{"formula": "the reaction Ru(chd)(CO)3* → Ru(CO)3* + chd* on Al-terminated RuAl(100) precovered with 4.3 C2H5 per nm²", "case": "1.61 nm² cell, chd: 1,3-cyclohexadiene", "xc": "optB88-vdW//rev-vdW-DF2", "remark": "the same calculation in rev-vdW-DF2 missed its lab check on clean surfaces' barriers; any barrier to entering the layer is left out", "energy of the transition state relative to the gas-phase reactant [eV]": -0.12}
{"formula": "reaction Mo((CH3)3CN)2(N(CH3)2)2* → Mo((CH3)3CN)2(N(CH3)2)* + N(CH3)2* on Mo/Si-terminated tetragonal MoSi2(110)", "xc": "RPBE//rev-vdW-DF2", "remark": "only an estimate, as no saddle converged", "energy of the transition state relative to the gas-phase reactant [eV]": 0.89}
{"formula": "reaction HCl* → Cl* + H* on Al-terminated γ-TiAl(110) precovered with 11.0 Cl per nm²", "case": "in-plane cell area 1.37 nm²", "xc": "r2SCAN+rVV10//rev-vdW-DF2", "remark": "the same calculation in rev-vdW-DF2 missed its lab check on clean surfaces' barriers; the layer has a lower arrangement that the search missed; the surface itself rearranges; counts from the reactant's rearranged layer; the top may be too high, as its layer is in a higher form than the reactant's; may include a further rebuilding of the surface; the layer is metastable; the slab's lower magnetic state isn't used", "energy of the transition state relative to the gas-phase reactant [eV]": 2.05, "energy of the transition state less that on the clean surface, both relative to the gas [eV]": 2.22}
{"formula": "surface reaction Si2H6* → SiH3SiH2* + H* on the (111) face of NiSi with mixed Ni–Si termination and 1.9 preadsorbed OCH(CH3)CH2N(CH3)2 per nm²", "case": "1.54 nm² cell, dmap: 1-dimethylamino-2-propoxide", "xc": "RPBE//rev-vdW-DF2", "remark": "the layer has a lower arrangement that the search missed; the surface itself rearranges", "energy of the transition state relative to the gas-phase reactant [eV]": 0.50}
{"formula": "the reaction HCOOH* → COOH* + H* on Mo(321) precovered with 1.8 acac per nm²", "case": "1.67 nm² cell, acac: acetylacetonate", "xc": "optB88-vdW//rev-vdW-DF2", "remark": "the same calculation in rev-vdW-DF2 missed its lab check on clean surfaces' barriers; the layer has a lower arrangement that the search missed; any barrier to entering the layer is left out", "energy of the transition state relative to the gas-phase reactant [eV]": -1.49}
{"formula": "reaction Ru(Me-amd)2(CO)2* → Ru(Me-amd)(CO)2* + Me-amd* on Ru(10-15) precovered with 5.9 O per nm²", "case": "1.69 nm² cell, Me-amd: N,N'-dimethylacetamidinate", "xc": "RPBE//rev-vdW-DF2", "remark": "the layer rearranges into a higher form than its reference, and a lower one may exist; the search may have missed a lower arrangement of the layer", "energy of the transition state relative to the gas-phase reactant [eV]": 0.42}
{"formula": "reaction Ni(CO)4* → Ni(CO)3* + CO* on Si-terminated NiSi2(111) whose surface already holds 5.2 CO per nm²", "case": "in-plane cell area 1.15 nm²", "xc": "rev-vdW-DF2", "remark": "this method missed its lab check on clean surfaces' barriers; the surface itself rearranges; any barrier to entering the layer is left out", "energy of the transition state relative to the gas-phase reactant [eV]": -0.03}
{"formula": "reaction Ni(iPr-dad)2* → Ni(iPr-dad)* + iPr-dad* on Al/Ni-terminated NiAl(110) precovered with 1.8 CH3CH(CH2)CH3 per nm²", "case": "1.64 nm² cell, iPr-dad: 1,4-diisopropyl-1,4-diazabutadiene", "xc": "r2SCAN+rVV10//rev-vdW-DF2", "remark": "the same calculation in rev-vdW-DF2 missed its lab check on clean surfaces' barriers; any barrier to entering the layer is left out; DFT didn't follow the whole path", "energy of the transition state relative to the gas-phase reactant [eV]": -0.63}
{"formula": "RhH(PF3)4* → Rh(PF3)4* + H* on Rh(111) precovered with 7.6 O/nm²", "case": "in-plane cell area 1.57 nm²", "xc": "optB88-vdW//rev-vdW-DF2", "remark": "the same calculation in rev-vdW-DF2 missed its lab check on clean surfaces' barriers; the layer has a lower arrangement that the search missed; the search may have missed a lower arrangement of the layer", "energy of the transition state relative to the gas-phase reactant [eV]": -0.02}
{"formula": "the reaction Ni(CH2CHCH2)(Cp)* → Ni(cyclo[CCHCHCHCH])(CH2CHCH2)* + H* on Ni-terminated δ-Ni2Si(100) (axes b < a < c) precovered with 1.9 CH2CHCH2 per nm²", "case": "1.05 nm² cell", "xc": "r2SCAN+rVV10//rev-vdW-DF2", "remark": "the same calculation in rev-vdW-DF2 missed its lab check on clean surfaces' barriers; the barrier may be too high, as the path starts above the reactants' lowest state", "energy of the transition state relative to the gas-phase reactant [eV]": -1.03}
{"formula": "reaction Co(tmeda)Cl2* → Co(tmeda)Cl* + Cl* on Si-terminated CoSi2(111) precovered with 8.1 Cl per nm²", "case": "1.49 nm² cell, tmeda: tetramethylethylenediamine", "xc": "RPBE//rev-vdW-DF2", "remark": "the barrier may be far too high, as the path may not begin at the reactant's lowest pose; the surface itself rearranges; only an estimate, as no saddle converged", "energy of the transition state relative to the gas-phase reactant [eV]": 2.29}
{"formula": "BH3* → BH2* + H* on Ir(211) precovered with 14.6 F/nm²", "case": "in-plane cell area 1.09 nm²", "xc": "r2SCAN+rVV10//rev-vdW-DF2", "remark": "the same calculation in rev-vdW-DF2 missed its lab check on clean surfaces' barriers; the layer has a lower arrangement that the search missed; the barrier may be far too high, as the path may not begin at the reactant's lowest pose; the saddle has no imaginary mode on a rigid slab; the layer rearranges into a higher form than its reference, and a lower one may exist; any barrier to entering the layer is left out; the saddle is mainly another motion than the bond's breaking", "energy of the transition state relative to the gas-phase reactant [eV]": -1.98}
{"formula": "H loss from SiH3N(CH3)2* to give SiH2N(CH3)2* and H* on the Si-terminated (110) facet of Mo3Si already carrying 17.7 Mo adatoms per nm²", "case": "in-plane cell area 1.35 nm²", "xc": "RPBE//rev-vdW-DF2", "remark": "the saddle is mainly another motion than the bond's breaking", "energy of the transition state relative to the gas-phase reactant [eV]": -1.93, "energy of the transition state less that on the clean surface, both relative to the gas [eV]": -0.96}
{"formula": "dissociation of TiCl4* into TiCl3* and Cl* on the Al-terminated Al3Ti(110) surface precovered with 17.1 Al atoms/nm²", "case": "in-plane cell area 1.4 nm²", "xc": "r2SCAN+rVV10//rev-vdW-DF2", "remark": "the same calculation in rev-vdW-DF2 missed its lab check on clean surfaces' barriers; DFT didn't follow the whole path", "energy of the transition state relative to the gas-phase reactant [eV]": -0.49, "energy of the transition state less that on the clean surface, both relative to the gas [eV]": 1.46}
{"formula": "decomposition of SiH2Cl2* into SiH2Cl* and Cl* over Si-terminated C54 TiSi2(111) with N(CH3)2 preadsorbed at 3.7 × 10¹⁴ cm⁻²", "case": "in-plane cell area 1.36 nm²", "xc": "r2SCAN+rVV10//rev-vdW-DF2", "remark": "the same calculation in rev-vdW-DF2 missed its lab check on clean surfaces' barriers; the layer rearranges into a higher form than its reference, and a lower one may exist; any barrier to entering the layer is left out", "energy of the transition state relative to the gas-phase reactant [eV]": 0.75}
{"formula": "Cu(hfac)(cod)(ads) → Cu(cyclo[CCH2CH2CHCHCH2CH2CH])(hfac)(ads) + H(ads) on Al-terminated θ-CuAl2(001) bearing 3.8 CH3 per square nanometre", "case": "1.83 nm² cell, cod: 1,5-cyclooctadiene, hfac: hexafluoroacetylacetonate", "xc": "RPBE//rev-vdW-DF2", "remark": "the surface itself rearranges; the search may have missed a lower arrangement of the layer; the barrier may be too low, as DFT didn't follow the whole path", "energy of the transition state relative to the gas-phase reactant [eV]": 1.35}